Calculated properties

amorphous InGaZnO4, In atom (bonded to 6 O; 3.86 Å from the defect) at interstitial H (charge -1; as H on metal; nearest metals In at 1.8 Å, In at 1.9 Å, Ga at 3.1 Å, Ga at 3.2 Å and Zn at 3.4 Å) by r2SCAN (remark: such values missed their lab check, which had only other elements; a learned potential made the glass; usually not the lowest form at this charge; includes a lasting rearrangement of the glass) → ¹¹⁵In nuclear quadrupole coupling constant (C_Q) 164 MHz, EFG asymmetry parameter η 0.83